DFT results

With PET-OMat-S (machine-learned potential), we obtain for CuSn₂Sb (R-3m) a bulk elastic modulus of 56 GPa.
Calculations on ordered Sn₀.₅Ge₀.₅S₂ (I-4) (+1.5% (100) biaxial strain) with HSE06+BSE yield an E_b (lowest direct exciton) of 0.376 eV, a lowest dipole-allowed exciton energy of 2.967 eV and a refractive index at 589 nm including excitonic effects of 2.583.
With LDA, we obtain for NaBTiO4 (I-4) a calculated direct gap E_g,dir of 4.102 eV.
With r²SCAN0, we obtain for AgAuI₂ (P6₃/mmc) (fixed KAuI₂ cell) a calculated direct gap E_g,dir of 3.510 eV.
With rev-vdW-DF2, we obtain for Al₂BPAs₂ (P3m1) an electron effective mass of 0.16 mₑ.
Calculations on BSe (Fm-3m) with LDA yield an electronic density of states near the Fermi level (within about 0.2 eV) of 0.270 states/eV per atom and an average electron speed at the Fermi level of 14.22 10⁵ m/s.
Calculations on NaIn₃P₂Se₂ (P-4m2) with PBEsol yield a bulk elastic modulus of 44 GPa.
Calculations on ZnNi₂Cu₃ (P6/mmm) with AM05 yield an electronic density of states near the Fermi level (within about 0.2 eV) of 0.484 states/eV per atom.
Calculations on gamma′-Fe₃PtN with LDA (VWN) yield an electronic density of states near the Fermi level (within about 0.2 eV) of 0.923 states/eV per atom, a spin polarisation in the vicinity of the Fermi level of -58.25 % and a maximum spin magnetic moment on a single atom of 2.395 Bohr magnetons.
Calculations on WAg₅ (R32) with LAK yield a calculated band gap of 0.00 eV.
Calculations on ordered Nb₀.₅Ta₀.₅WSi (Fmm2) (fixed HfTaW₂Si₂ cell) with PBEsol yield an electrical resistivity at 300 K of 56.3 μΩ-cm.
With HSE06, we obtain for Cu₂CdGeS₂Se₂ (Fmm2) (-2.4% (001) biaxial strain) an average volume per atom of 21.3 A^3/atom.
Calculations on In4GaP3Sb2 (R3m) (+1.6% biaxial strain in the (11-20) plane, other dimensions held) with BLYP+D3 yield a strain energy of 5.110 meV atom⁻¹ and a mean biaxial stress (tension positive) of 1.629 GPa.
With r2SCAN, we obtain for Pt3Au2 (R-3m) (+3% shear strain between [11-20] and [0001]) an average nearest-neighbor distance ⟨d_NN⟩ of 2.797 Å, a min. Pt–1NN distance of 2.776 Å and a first-shell Pt bond distance (max.) of 2.915 Å.
Calculations on HfWSi₂C₄ (P3m1) with r²SCAN+SOC yield an average volume per atom of 12.3 A^3/atom.
With evGW0@r²SCAN, we obtain for Al₂ZrO₅ (Cmcm) (+1% biaxial strain in (001), no Poisson relaxation) a calculated band gap of 7.31 eV.